Task: estimate the DFT-r2SCAN result for RhIrO4 (Cmmm).
Answer: Ir spin moment magnitude (with SOC) 0.12 Bohr magnetons

Q: What does r²SCAN+U give for U2PuO6 (Immm)?
A: The U spin moment magnitude (with SOC) is 1.52 Bohr magnetons and the Pu spin moment magnitude (with SOC) is 3.58 Bohr magnetons.

Q: What does r²SCAN+rVV10 give for TlAg2Np3S8 (R3m)?
A: The Np spin moment magnitude (with SOC) is 2.80 Bohr magnetons and the total spin magnetic moment with spin-orbit coupling is 8.62 μB per formula unit.

Q: What does DFT-r2SCAN give for MnFe3Ir12 (P4/mmm)?
A: The Mn spin moment magnitude (with SOC) is 3.39 Bohr magnetons and the Fe spin moment magnitude (with SOC) is 3.22 Bohr magnetons.

Task: estimate the DFT-r2SCAN result for CrNi2Ir (Pmm2).
Answer: Cr spin moment magnitude (with SOC) 2.20 Bohr magnetons

Q: What does DFT-r2SCAN give for EuBi2S4 (Pnma)?
A: The Eu spin moment magnitude (with SOC) is 6.70 Bohr magnetons and the total spin magnetic moment with spin-orbit coupling is 6.82 μB per formula unit.

Q: What does r²SCAN+U give for PbMn7O12 (Im-3)?
A: The Mn spin moment magnitude (with SOC) is 3.41 Bohr magnetons and the total spin magnetic moment with spin-orbit coupling is 26.99 μB per formula unit.

Q: What does r²SCAN+rVV10 give for RbTiPo2 (C2/c)?
A: The Ti spin moment magnitude (with SOC) is 1.00 Bohr magnetons.

Task: estimate the DFT-r2SCAN result for Ag3Cd2PuO6 (C2/m).
Answer: Pu spin moment magnitude (with SOC) 2.62 Bohr magnetons

Q: What does r²SCAN+rVV10 give for Ba2AlTiTe5 (Cmc21)?
A: The Ti spin moment magnitude (with SOC) is 0.95 Bohr magnetons and the total spin magnetic moment with spin-orbit coupling is 1.00 μB per formula unit.

Q: What does DFT-r2SCAN give for filled skutterudite SrCo4Sb12?
A: The Co spin moment magnitude (with SOC) is 0.58 Bohr magnetons and the total spin magnetic moment with spin-orbit coupling is 1.99 μB per formula unit.

Task: estimate the DFT-r2SCAN result for TaVRhPt (Pmmm).
Answer: V spin moment magnitude (with SOC) 1.40 Bohr magnetons

Q: What does DFT-r2SCAN give for MgMnPt4Al2 (R-3m)?
A: The Mn spin moment magnitude (with SOC) is 3.96 Bohr magnetons and the total spin magnetic moment with spin-orbit coupling is 4.20 μB per formula unit.

Q: What does r²SCAN+U give for LiBa4U3O12 (Im-3m)?
A: The U spin moment magnitude (with SOC) is 0.79 Bohr magnetons.

Task: estimate the r²SCAN+rVV10 result for Pd3V4Te16 (C2/m).
Answer: V spin moment magnitude (with SOC) 1.45 Bohr magnetons and total spin magnetic moment with spin-orbit coupling 0.22 μB per formula unit

Q: What does DFT-r2SCAN give for Hf2MnZn (P4/mmm)?
A: The Hf spin moment magnitude (with SOC) is 0.38 Bohr magnetons, the Mn spin moment magnitude (with SOC) is 3.20 Bohr magnetons and the total spin magnetic moment with spin-orbit coupling is 1.81 μB per formula unit.

Task: estimate the r²SCAN+rVV10 result for CaEuBi (I4/mmm).
Answer: Eu spin moment magnitude (with SOC) 6.95 Bohr magnetons

Task: estimate the DFT-r2SCAN result for Yb2CuOsO6 (C2/m).
Answer: Yb spin moment magnitude (with SOC) 0.49 Bohr magnetons, Cu spin moment magnitude (with SOC) 0.48 Bohr magnetons and Os spin moment magnitude (with SOC) 1.17 Bohr magnetons

Q: What does DFT-r2SCAN give for Hf5Co4Zn (P4/mmm)?
A: The Co spin moment magnitude (with SOC) is 1.47 Bohr magnetons.

Q: What does DFT-r2SCAN give for LiPa2O5 (C2/c)?
A: The Pa spin moment magnitude (with SOC) is 0.30 Bohr magnetons and the total spin magnetic moment with spin-orbit coupling is 0.78 μB per formula unit.

Task: estimate the r²SCAN+U result for Tl2UBr2Cl4 (C2/m).
Answer: U spin moment magnitude (with SOC) 1.76 Bohr magnetons and total spin magnetic moment with spin-orbit coupling 1.90 μB per formula unit

Task: estimate the r²SCAN+rVV10 result for K3Cu2HgCl9 (C2/m).
Answer: Cu spin moment magnitude (with SOC) 0.39 Bohr magnetons

Q: What does r²SCAN+U give for CeCm(PO4)2 (I-4m2)?
A: The Ce spin moment magnitude (with SOC) is 0.94 Bohr magnetons, the magnitude of the Cm spin magnetic moment with spin-orbit coupling is 6.33 Bohr magnetons and the total spin magnetic moment with spin-orbit coupling is 5.84 μB per formula unit.

Q: What does DFT-r2SCAN give for Ta2CoRh5 (Pbam)?
A: The Co spin moment magnitude (with SOC) is 1.72 Bohr magnetons.